DFT results

a free-standing (001) film of 6 cation layers cut from polar orthorhombic (Pca21) HfO2, polar axis c, with 2 H2O taken up on each face per 26 Å² cell, faces named by its polarization as cut | HSE06 on r²SCAN+rVV10 geometries (remark: not checked against measurements) | relative energy of the parent bulk polymorph, referenced to bulk monoclinic P21/c: 72.4 meV per cation
hafnium silicate [I41/amd, no. 141], V_{O}–V_{O}, charge -1, spin 1/2, about C1 symmetry, nucleus: O with 1 Si at 1.62 Å and 2 Hf at 2.23 to 2.27 Å, 2.27 Å from the atom with the most spin | DD-PBE0 on HSE06 geometries (remark: this charge is never the stable one) | isotropic ¹⁷O hyperfine constant A_iso: -20.0 MHz | electron–nuclear dipolar coupling constant T for ¹⁷O (A∥ = A_iso + 2T): -1.62 MHz | ¹⁷O quadrupole coupling constant: 2.97 MHz | Voronoi spin population of the atom: 0.025 electrons
Al1 Zr1 [Cmcm, no. 63], Zr lattice sites left vacant at random, 6.2 defects per 100 lattice sites, i.e. 12% of the Zr sublattice | PBEsol (remark: many defects may have changed form on relaxing) | DOS at EF: 0.79 states/(eV atom)
C [Fd-3m], Sn on C's site | HSE06 (remark: not converged with the cell's size) | ZPL of the conduction-band-to-defect transition (initial charge state +1): 5.11 eV | Franck–Condon shift for electron capture at charge +1: 0.16 eV | average phonon energy for electron capture in charge state +1: 149 meV | lower bound on the Huang–Rhys factor S for electron capture in charge state +1: 1.1 | configuration-coordinate crossing-point barrier for electron capture by the +1 charge state: 37.14 eV | PL peak position for radiative electron capture by the +1 charge state: 4.94 eV
polar orthorhombic (Pca21) ZrO2 with Al on 6.25% of the cation sites and compensating vacancies on 1.56% of the O sites, (001) film at -2% biaxial strain, one quasi-random Zr30Al2O63 cell, uniform polarization reversal through the tetragonal structure | r²SCAN (remark: the same calculation in r2SCAN+rVV10 missed its lab check; real films switch at far lower fields) | forward-switching intrinsic Ec, from the steepest gradient of the energy–polarization path: 10.6 MV/cm | intrinsic coercive field from the maximum slope of the switching path, backward: 6.1 MV/cm
Hf(OEt)4 adsorbed on Si(100)-(2×1), with one Cl on each dimer atom, coverage 0.42 per nm², reacted: HfC8H20O4Cl2 (with Cl2 from the surface, on Si) | r²SCAN+rVV10 (remark: not checked against measurements; counts from the monomer, though the vapour can be largely dimers; other products may be lower) | reactive adsorption energy from the gas (negative if exothermic): -1.43 eV
a-Si3N4 with an areal density of 4.3 per nm² for NH2 and 4.3 per nm² for NH, reaction [CHO2]* + Hf(NMe2)4 → NMe2* + [CHO2]Hf(NMe2)3 (Hf(NMe2)4 = tetrakis(dimethylamido)hafnium) at a full inhibitor layer of HCOOH (bound by HCOOH + NH2* → CHO2* + NH3; 4.3 per nm²), less one molecule per cell,, surface cell area 1.16 nm², p = 10 Pa | transition-state theory on r²SCAN+rVV10 (remark: not checked against measurements; an unconfirmed saddle; its edge-sharing tetrahedra may be unusually reactive; one patch of a glass that a learned potential made; the slab has a lower form; with estimated vibrations) | log10 of the net rate per site in s⁻¹ at 150 °C, ignoring competing reactions: -5.1 | log10 of the net rate per site in s⁻¹ at 250 °C, ignoring competing reactions: -5.2 | log10 of the net rate per site in s⁻¹ at 350 °C, ignoring competing reactions: -5.3
CH2CHCHC on Al/Sc-terminated Al3Sc(111) | rev-vdW-DF2 | total net Bader charge summed over the adsorbate atoms: -2.39 e | adsorption-induced work function shift Δφ for a surface area of 1.16 nm² per adsorbate: -0.13 eV | highest harmonic vibrational frequency of the adsorbate: 3068 cm⁻¹
a-GaZnO (Ga:Zn = 2:1), Ga atom (with a share of the trapped electrons; neighbours O at 1.88, 1.89 and 1.92 Å; nearest metal Ga at 2.41 Å; 4.38 Å from the defect) at interstitial H (charge -1; as a hydroxyl; nearest metals Ga at 2.5 Å, Ga at 2.5 Å, Zn at 2.9 Å, Ga at 3.0 Å and Ga at 3.2 Å) | LAK ΔSCF on r²SCAN geometries (remark: not checked against measurements; a learned potential made the glass; metals trap two of the electrons, and in HSE06 such forms are almost never as stable as charge +1; includes a lasting rearrangement of the glass; without the cell's charged background, about 0.2 eV higher per unit of positive charge) | Ga 2p core-level binding energy shift relative to the Ga average in the defect-free film: -0.81 eV
silicon carbide [P63mc, no. 186], brittle cleavage parallel to the (0001) crystallographic plane, 4H crystal split into Si- and C-terminated halves between atomic planes separated by 1.89 Å | r²SCAN (remark: on a k-mesh that may miss the band edges) | calculated bandgap at a rigid opening displacement of 0.15 Å: 2.46 eV | calculated bandgap at a rigid opening displacement of 0.3 Å: 2.16 eV | calculated bandgap at a rigid opening displacement of 0.45 Å: 1.86 eV | calculated bandgap at a rigid opening displacement of 0.52 Å: 1.73 eV | calculated bandgap at a rigid opening displacement of 0.6 Å: 1.58 eV | calculated bandgap at a rigid opening displacement of 0.8 Å: 1.27 eV
germanium (100) surface in the 2×1 reconstruction with one hydrogen atom at each end of every dimer, etch step (*Ge)2(*GeH)GeH + H2O(g) → (*Ge)2(*GeH)Ge(OH) + H2(g) (H2O replacing H), periodic slab with a lateral area of 1.28 nm² | r²SCAN+rVV10 (remark: its k-points omit Γ, so the gap may be too wide) | slab HOMO energy vs. vacuum before the reaction step: -4.92 eV | lowest unoccupied level of the slab relative to the vacuum level before reaction: -3.54 eV | slab HOMO energy vs. vacuum after reaction, with any gas-phase product removed: -4.95 eV
Au1 Cl1 Te2 [Cmcm, no. 63], r2SCAN-relaxed structure, a < c < b | r²SCAN + spin-orbit coupling (remark: without dispersion, so weakly bound layers or chains may lie too far apart; its Fermi surface is small, so slight doping could change this greatly) | Sharvin conductance per unit area through the (001) plane: 0.0442 ×10¹⁵ S/m² | Sharvin conductance per unit area through the (100) plane: 0.0543 ×10¹⁵ S/m² | Sharvin conductance per unit area through the (010) plane: 0.00702 ×10¹⁵ S/m² | Sharvin conductance per unit area through the (110) plane: 0.0515 ×10¹⁵ S/m² | Sharvin conductance per unit area through the (101) plane: 0.0555 ×10¹⁵ S/m² | Sharvin conductance per unit area through the (011) plane: 0.0363 ×10¹⁵ S/m²